First-principles data

* monoclinic W2Hf2S7Se in #6: r2SCAN+D3(BJ) density of states within about 0.4 eV of the Fermi level 0.472 states/eV per atom
* trigonal Hf3S4Se2 in #164, +2% equibiaxial strain in (0001): LDA calculated band gap 0.18 eV
* Lu2Ge2O5 in P-3m1, at 1.5 GPa: r2SCAN hole mass (harmonic mean over directions) 1.528 m_e
* Ga5PAs4 in R3m: TPSS mean electron effective mass 0.05 electron masses
* trigonal MnFe2 in #164, (10-10) plane strained biaxially by +1.5%, remaining dimensions unchanged: PBE mean distance to the nearest neighbour 2.458 Å, shortest distance from Mn to its first shell of neighbours 2.458 Å, longest distance from Mn to its first shell of neighbours 2.484 Å
* ZrTiN2Cl2 in Pmm2: PET-OMAD-S+D3(BJ) (machine-learned potential) (remark: without LO-TO splitting) highest zone-center phonon frequency 692 cm⁻¹
* Ge5Si3 in P3m1, -0.8% uniaxial strain along [1-100]: PBEsol lattice constant a 3.922 Å, lattice constant c 25.90 Å, density 4.285 g/cm³, mean distance to the nearest neighbour 2.401 Å, shortest distance from Ge to its first shell of neighbours 2.394 Å, longest distance from Ge to its first shell of neighbours 2.472 Å
* trigonal magnesium phosphide (Mg3P2) in #164: PBEsol+D3(BJ) hole mass (harmonic mean over directions) 0.306 m_e